(021) monoclinic CsUVO$_6$ surface (P2$_1$/c, monoclinic), terminated by O (out of CsUV$_2$O$_9$) over CsUV$_2$O$_8$ (out of CsUV$_2$O$_9$) and O, from the bulk band edges
functional: r2SCAN
E$_{vac}$ − E$_{VBM}$: 6.8 eV

V5Si (Cmmm), Si and V on each other's sites, charge: 0
functional: r2SCAN
site-exchange energy for two neighboring atoms: 0.11 eV

(110) cubic YRu$_2$Zn$_{20}$ surface (Fd-3m, cubic), terminated by a half-occupied layer of RuZn over 2 Zn
functional: r2SCAN
electron work function: 4.1 eV

h-BN, N-on-B antisite defect (N$_{B}$)
functional: HSE06
remark: N_B(+2) may not be converged; shallow levels aren't counted
highest stable charge state: 2 e